Calculated properties

| crystal | system | functional | remark | result |
|---|---|---|---|---|
| non-polar orthorhombic (Pbcn) HfO2 with Ba on 3.12% of the cation sites and compensating vacancies on 1.56% of the O sites | clamped to the polar phase's (001) plane at -3% biaxial strain, in its own lowest orientation, one quasi-random Hf31BaO63 cell | r2SCAN+rVV10 | - | ECN of Ba 6.2; mean bond length around Ba 2.575 Å; ECN of Hf 5.7; mean bond length around Hf 2.065 Å; ECN of O 2.8; mean bond length around O 2.066 Å |
| monoclinic (P21/c) HfO2 with Ba on 6.25% of the cation sites and compensating vacancies on 3.12% of the O sites | stress-free, one quasi-random Hf30Ba2O62 cell | r2SCAN+rVV10 | - | ECN of Ba 6.2; mean bond length around Ba 2.580 Å; ECN of Hf 6.4; mean bond length around Hf 2.115 Å; ECN of O 3.2; mean bond length around O 2.120 Å |
| polar orthorhombic (Pca21) ZrO2 with Ba on 3.12% of the cation sites and compensating vacancies on 1.56% of the O sites | (001) film at +1% biaxial strain, one quasi-random Zr31BaO63 cell | r2SCAN+rVV10 | - | ECN of Ba 7.0; mean bond length around Ba 2.608 Å; ECN of Zr 6.6; mean bond length around Zr 2.149 Å; ECN of O 3.3; mean bond length around O 2.150 Å |
| polar orthorhombic (Pca21) ZrO2 with Ba on 3.12% of the cation sites and compensating vacancies on 1.56% of the O sites | stress-free, one quasi-random Zr31BaO63 cell | r2SCAN+rVV10 | - | ECN of Ba 7.0; mean bond length around Ba 2.600 Å; ECN of Zr 6.6; mean bond length around Zr 2.144 Å; ECN of O 3.3; mean bond length around O 2.143 Å |
| Hf0.5Zr0.5O2 with the monoclinic P21/c structure, Ba acceptors on 3.12% of the cation sublattice, O-site vacancies (1.56%) providing charge compensation | clamped to the polar phase's (001) plane at -2% biaxial strain, in its own lowest orientation, one quasi-random Zr16Hf15BaO63 cell | r2SCAN+rVV10 | - | ECN of Ba 5.8; mean bond length around Ba 2.540 Å; ECN of Hf 6.6; mean bond length around Hf 2.108 Å; ECN of Zr 6.5; mean bond length around Zr 2.121 Å |
| polar orthorhombic (Pca21) HfO2 with Ba on 3.12% of the cation sites and compensating vacancies on 1.56% of the O sites | stress-free, one quasi-random Hf31BaO63 cell | r2SCAN+rVV10 | - | ECN of Ba 6.9; mean bond length around Ba 2.589 Å; ECN of Hf 6.7; mean bond length around Hf 2.129 Å; ECN of O 3.3; mean bond length around O 2.129 Å |
| P42/nmc tetragonal Hf0.5Zr0.5O2, Ba on 6.25% of cation sites, compensating O vacancies on 3.12% of O sites | clamped to the polar phase's (001) plane at -2% biaxial strain, in its own lowest orientation, one quasi-random Hf15Zr15Ba2O62 cell | r2SCAN+rVV10 | the tetragonal cell is distorted, and is tetragonal only on average | ECN of Ba 7.5; mean bond length around Ba 2.604 Å; ECN of Hf 6.6; mean bond length around Hf 2.121 Å; ECN of Zr 6.7; mean bond length around Zr 2.141 Å |
| perovskite SrTiO3 with 4 Ba for Sr in 8 formula units | one quasi-random cell, (001) film at -3% biaxial strain, space group P42mc | r2SCAN+rVV10 | not checked against measurements; for one orientation of the dopants | ECoN(Ba) 11.8; maximum barium offset with respect to its site in the ideal structure 0.15 Å; mean bond distance around Ti 1.910 Å; shortest Ti bond length 1.823 Å; ECoN(Ti) 5.1; maximum titanium offset with respect to its site in the ideal structure 0.23 Å |
| rocksalt-structured SrO/BaO superlattice with (110) interfaces | 2 and 1 cation planes in turn, stress-free, space group Immm | r2SCAN+rVV10 | not checked against measurements | ECoN(Ba) 6; maximum barium offset with respect to its site in the ideal structure 0.00 Å; maximum oxygen offset with respect to its site in the ideal structure 0.13 Å |
| anatase TiO2 with 1 Ba for Ti and 2 F for O in 16 formula units | lowest arrangement found, stress-free, space group P-4m2 | r2SCAN+rVV10 | not checked against measurements | ECoN(Ba) 6; maximum barium offset with respect to its site in the ideal structure 0.00 Å; maximum oxygen offset with respect to its site in the ideal structure 0.69 Å; maximum fluorine offset with respect to its site in the ideal structure 0.95 Å |
| perovskite-type SrTiO3 in which barium replaces 4 of the strontium atoms in 8 formula units | one quasi-random cell, (001) film clamped to the lattice of SrRuO3, space group P42mc | r2SCAN+rVV10 | not checked against measurements; for one orientation of the dopants | ECoN(Ba) 11.9; maximum barium offset with respect to its site in the ideal structure 0.08 Å; mean bond distance around Ti 1.949 Å; shortest Ti bond length 1.853 Å; ECoN(Ti) 5.6; maximum titanium offset with respect to its site in the ideal structure 0.14 Å |